With RPBE//rev-vdW-DF2, we obtain for ε-HfH2 (remark: not checked against measurements) a harmonic free energy of formation at 200 °C (from solid Hf and H2 gas at 1 bar) of -0.121 eV/atom, a harmonic free energy of formation at 300 °C (from solid Hf and H2 gas at 1 bar) of -0.071 eV/atom and a harmonic free energy of formation at 400 °C (from solid Hf and H2 gas at 1 bar) of -0.022 eV/atom.
Calculations on Cu3N [Pm-3m] with r²SCAN+rVV10//rev-vdW-DF2 (remark: not checked against measurements) yield a harmonic free energy of formation at 200 °C (from solid Cu and N2 gas at 1 bar) of 0.327 eV/atom, a harmonic free energy of formation at 300 °C (from solid Cu and N2 gas at 1 bar) of 0.345 eV/atom and a harmonic free energy of formation at 400 °C (from solid Cu and N2 gas at 1 bar) of 0.362 eV/atom.
With optB88-vdW//rev-vdW-DF2, we obtain for Ta2N [P-31m] (remark: not checked against measurements) a harmonic free energy of formation at 200 °C (from solid Ta and N2 gas at 1 bar) of -0.834 eV/atom, a harmonic free energy of formation at 300 °C (from solid Ta and N2 gas at 1 bar) of -0.799 eV/atom and a harmonic free energy of formation at 400 °C (from solid Ta and N2 gas at 1 bar) of -0.764 eV/atom.
Calculations on bixbyite Sc2O3 with rev-vdW-DF2 (remark: not checked against measurements) yield a harmonic free energy of formation at 200 °C (from solid Sc and O2 gas at 1 bar) of -3.447 eV/atom, a harmonic free energy of formation at 300 °C (from solid Sc and O2 gas at 1 bar) of -3.388 eV/atom and a harmonic free energy of formation at 400 °C (from solid Sc and O2 gas at 1 bar) of -3.330 eV/atom.
Calculations on Nb3Br8 [R-3m] with optB88-vdW//rev-vdW-DF2 (remark: not checked against measurements; open d shells are described poorly without a U) yield a harmonic free energy of formation at 200 °C (from solid Nb and Br2 gas at 1 bar) of -0.938 eV/atom, a harmonic free energy of formation at 300 °C (from solid Nb and Br2 gas at 1 bar) of -0.875 eV/atom and a harmonic free energy of formation at 400 °C (from solid Nb and Br2 gas at 1 bar) of -0.813 eV/atom.
Calculations on wurtzite CuH with rev-vdW-DF2 (remark: not checked against measurements) yield a harmonic free energy of formation at 200 °C (from solid Cu and H2 gas at 1 bar) of 0.276 eV/atom, a harmonic free energy of formation at 300 °C (from solid Cu and H2 gas at 1 bar) of 0.303 eV/atom and a harmonic free energy of formation at 400 °C (from solid Cu and H2 gas at 1 bar) of 0.330 eV/atom.
Calculations on Co23B6 [Fm-3m] with rev-vdW-DF2 (remark: not checked against measurements; a lower electronic state may exist) yield a harmonic free energy of formation at 200 °C of -0.155 eV/atom, a harmonic free energy of formation at 300 °C of -0.156 eV/atom and a harmonic free energy of formation at 400 °C of -0.157 eV/atom.
Calculations on gamma-MoC [P-6m2] with RPBE//rev-vdW-DF2 (remark: not checked against measurements) yield a harmonic free energy of formation at 200 °C of -0.111 eV/atom, a harmonic free energy of formation at 300 °C of -0.109 eV/atom and a harmonic free energy of formation at 400 °C of -0.106 eV/atom.